Computed values

formula & symmetry & theory & magnetization M [μ_B/atom] \\
\hline
MoCrCo & Imma & r2SCAN & 0.00 \\
FeV₆Ge & Pm-3 & r2SCAN & 0.00 \\
V₂Ti₄C₃S₃ & C2/c & r2SCAN & 0.00 \\
Mg₄ScY₅ & P4/mmm & r2SCAN & 0.00 \\
UYAsO & P4/nmm & r2SCAN & 0.00 \\
Mo₂YbNaO₈ & I-4 & r2SCAN & 0.08 \\
CuNaCl₃ & P-1 & r2SCAN+rVV10 & 0.00 \\
Tc2Br8F & P-1 & r2SCAN+rVV10 & 0.45 \\
ordered VI₀.₅Br₁.₅ & C2/m & r2SCAN+U+rVV10 & 0.00 \\
MnCu₃CsSe₄ & P2₁/m & r2SCAN & 0.33 \\
MgCuP₂O₇ & P-1 & r2SCAN & 0.00 \\
PuHg₃Se₂Cl₆ & C2/m & r2SCAN+rVV10 & 0.00 \\
CaBa₅ & P4/mmm & r2SCAN & 0.05 \\
CsGe₂VBr₈ & P-3 & r2SCAN+U+rVV10 & 0.00 \\
CuPtFe₂ & Cmmm & r2SCAN & 1.60 \\
Ru₂YbGe₂ & I4/mmm & r2SCAN & 0.00 \\
MoCrSiO₆ & P4₂nm & r2SCAN+U & 0.00 \\
C₁₂H₈Cu₃N₁₄O₆ & P-1 & r2SCAN+rVV10 & 0.07 \\
Fe6PdPt3 & P21/m & r2SCAN & 2.01 \\
CuBa₅ & Cm & r2SCAN & 0.14 \\
Tl3RhF7 & P1 & r2SCAN+rVV10 & 0.00 \\
NpUBa₂S₆ & P2₁/c & r2SCAN+rVV10 & 0.50 \\
NpCuSr₂O₆ & C2/m & r2SCAN & 0.00 \\
Sc2CrFe3 & P63/mmc & r2SCAN & 0.47 \\